Simulation summary

DFT-PBEsol predicts that AgBa3N (space group P63/mmc) has an E_form of -0.38 eV per atom.
DFT-r2SCAN predicts that Re2MoO9 (space group I4/mmm) (I4/mmm order with 56% unlike pairs) (remark: doubtful: it includes the strain energy of another functional's geometry) has an E_form of -1.80 eV per atom.
DFT-r2SCAN gives HfSi (space group Cmmm) an E_form of -0.45 eV per atom. When HfSi (Pnma) is measured, the formation enthalpy is -142 kJ/mol, or -0.737 eV/atom (298 K).
DFT-r2SCAN predicts that Ag3Zn3Sn2 (space group Pmm2) has an E_form of 0.12 eV per atom.